## clean (0001) surface of ruthenium, tetraisopropoxohafnium adsorbed on a full inhibitor layer of aniline (bound by aniline → C6H6N* + ½ H2; 1.9 per nm²), less one molecule per cell,, supercell area of 1.57 nm²
r2SCAN+rVV10 results
shortest distance from the molecule's O to the surface's Ru: 2.19 Å
shortest distance from the molecule's Hf to an inhibitor's N: 2.17 Å
height of the precursor's Hf above the undisturbed layer's top heavy atom: 0.9 Å
net Bader charge of the adsorbed molecule: -0.04 e